First-principles data

Q: What does HSE06 ΔSCF on r2SCAN+rVV10 geometries give for a C atom (in C8H22HfN3; bonded to 2 H, N and C; one of 4 alike) of the adsorbed product of the step O-Hf(NEt2)3* + NH3 → O-Hf(NH2)(NEt2)2* + HNEt2 (earlier: Hf(NEt2)4 binds at O-H and loses NEt2 as HNEt2) on OH-terminated α-cristobalite SiO₂(101) bearing 4.9 single Si–OH groups per square nanometer (surface coverage 0.61 nm⁻²) (remark: not checked against measurements; the product may have lower forms)?
A: The core-level C 1s binding-energy shift (relative to C bonded to 2 H, N and C in gaseous Hf(NEt2)4, a mean over 8 such atoms) is 0.07 eV.